Computed values

HSE06 ΔSCF on r²SCAN+rVV10 geometries run on amorphous SiO2 with 4.1 OH per nm², Si atom (in C2H7OSi; bonded to O and 2 C, and to O of the surface) of the adsorbed product of the step O-SiMe2(NMe2)* + H2O → O-SiMe2(OH)* + HNMe2 (earlier: SiMe2(NMe2)2 binds at O-H and loses NMe2 as HNMe2), coverage 0.69 per nm² (remark: not checked against measurements; one small patch, and a learned potential made the glass; the surface is metastable, as it has a lower form; the product may have lower forms) finished: core-level Si 2p3/2 binding-energy shift (relative to Si bonded to 2 N and 2 C in gaseous SiMe2(NMe2)2) = 1.48 eV
ωB97M(2) with measured sublimation enthalpies run on the reaction Rh(EtCp)(cod)(g) + 9/4 CH3CH2OH(g) → Rh(s) + 9/4 CH2CO(g) + 15/2 C2H4(g), cod: 1,5-cyclooctadiene (remark: the same calculation in ωB97M-V missed its lab check) finished: reaction enthalpy at 298 K = 7.43 eV
HSE06//r²SCAN+rVV10 run on (0001) face of 4H-SiC, each outermost silicon atom capped by one OH, after exchanging 1.0 OH per square nanometer for fluorine, removal of one surface atom as SiF(g), periodic surface cell, 0.98 nm² in area (remark: not checked against measurements; an upper bound; on the hexagonally stacked one of this polytype's two terraces; the starting surface has a lower form) finished: removal energy (at the easiest site found, with any ligands taken from the surface) = 9.56 eV
CCSD(T)//PBE0-D3(BJ) run on gas-phase reaction AlH2(iBu) → AlH3 + Me2C=CH2 (remark: the same calculation in ωB97M-V missed its lab check; the saddle lies below the separated products) finished: activation enthalpy at 298 K (one step) = 98.0 kJ/mol
detailed balance with unit sticking on r²SCAN+rVV10//rev-vdW-DF2 run on HN(CH3)2 on Hf/N-terminated HfN(100) (remark: the same calculation in rev-vdW-DF2 missed its lab check on binding energies; the program warned about an electronic state) finished: log10 of the desorption rate constant in s⁻¹ (200 °C) = 3.2, log10 of the desorption rate constant in s⁻¹ (300 °C) = 5.5, log10 of the desorption rate constant in s⁻¹ (400 °C) = 7.1
ωB97M-V//PBE0-D3(BJ) run on gas-phase reaction Si(OH)(OtBu)3 → Si(OH)2(OtBu)2 + Me2C=CH2 (remark: not checked against measurements) finished: activation enthalpy at 298 K (one step) = 230.2 kJ/mol, Gibbs energy of activation at 298 K and 1 bar (one step) = 227 kJ/mol, Gibbs energy of activation at 500 K and 1 bar (one step) = 225 kJ/mol, Gibbs energy of activation at 700 K and 1 bar (one step) = 223 kJ/mol
optB88-vdW//rev-vdW-DF2 run on TiI3 adsorbed on Si/Ti-terminated C54-TiSi2(131) (axes a < b < c) (remark: the same calculation in rev-vdW-DF2 missed its lab check) finished: adsorption energy (negative if bound) = -4.57 eV, formation energy (against Ti(s), HI(g) and H2(g)) = -7.19 eV
PBEsol (partly with r²SCAN force constants) + T-matrix and Boltzmann transport run on ZB gallium arsenide, Cu on the Ga site, charge -2, defect conc. 1E20 cm-3, w/o free-carrier scattering (remark: the same calculation in r2SCAN missed its lab check on dopants that give free carriers; the defect's scattering is probably a little low; the change in the bonds probably reaches beyond the atoms calculated) finished: mean phonon-defect scattering rate (0.5 THz) = 0.013 ns⁻¹, mean phonon-defect scattering rate (1 THz) = 0.28 ns⁻¹, mean phonon-defect scattering rate (1.5 THz) = 3.1 ns⁻¹, mean phonon-defect scattering rate (2 THz) = 13 ns⁻¹, mean phonon-defect scattering rate (3 THz) = 31 ns⁻¹, mean phonon-defect scattering rate (4 THz) = 1.9 ns⁻¹